Relaxed structures from a DFT study of a free-standing 1.06 nm diameter [0001] nanowire of Ni2Al3 (P-3m1); 32 atoms per repeat

They can include metastable forms, forms that only their symmetry keeps from distorting, and reference structures, such as a clean host or a free molecule. Many lattices were held, and may come from another functional.

A wire (19 Al and 13 Ni atoms), relaxed in PBEsol:
32
Lattice="4.8657 0 0 0 20.2 0 0 -10.1 17.4937" pbc="T F F"
Al 3.169 5.05 4.247
Ni 0.737 5.05 4.296
Al 1.735 3.056 5.277
Ni 4.17 3.111 5.337
Al 1.735 7.044 5.277
Ni 4.17 6.989 5.337
Al 4.678 1.115 6.475
Al 0.034 5.05 6.49
Al 4.678 8.985 6.475
Ni 0.747 3.06 7.598
Al 3.149 3.063 7.6
Ni 0.747 7.04 7.598
Al 3.149 7.037 7.6
Al 1.733 5.05 8.747
Ni 4.145 5.05 8.747
Al 1.735 1.048 8.754
Ni 4.17 1.128 8.772
Ni 4.17 8.973 8.772
Al 1.735 9.052 8.755
Al 0.034 3.096 9.875
Al 0.034 7.004 9.875
Ni 0.737 1.195 10.972
Al 3.169 1.153 10.997
Ni 0.747 5.05 11.045
Al 3.149 5.05 11.041
Ni 0.737 8.905 10.973
Al 3.169 8.947 10.997
Ni 4.17 3.067 12.131
Ni 4.17 7.033 12.131
Al 1.735 3.043 12.209
Al 1.735 7.058 12.209
Al 4.678 5.05 13.291

A wire (19 Al and 13 Ni atoms), relaxed in r2SCAN:
32
Lattice="4.8657 0 0 0 20.2 0 0 -10.1 17.4937" pbc="T F F"
Al 3.168 5.05 4.254
Ni 0.738 5.051 4.291
Al 1.732 3.065 5.281
Ni 4.167 3.107 5.341
Al 1.732 7.035 5.281
Ni 4.167 6.993 5.34
Al 4.679 1.126 6.482
Al 0.033 5.05 6.489
Al 4.68 8.973 6.482
Ni 0.753 3.064 7.6
Al 3.151 3.059 7.598
Ni 0.753 7.035 7.601
Al 3.151 7.041 7.598
Al 1.736 5.05 8.747
Ni 4.145 5.05 8.747
Al 1.732 1.056 8.761
Ni 4.167 1.129 8.768
Al 1.732 9.044 8.761
Ni 4.167 8.972 8.768
Al 0.033 3.095 9.876
Al 0.033 7.006 9.876
Ni 0.738 1.191 10.975
Al 3.168 1.159 10.993
Al 3.151 5.05 11.045
Ni 0.753 5.05 11.04
Ni 0.738 8.909 10.974
Al 3.168 8.941 10.993
Ni 4.167 3.071 12.132
Ni 4.167 7.028 12.132
Al 1.732 3.041 12.199
Al 1.732 7.059 12.199
Al 4.679 5.05 13.277
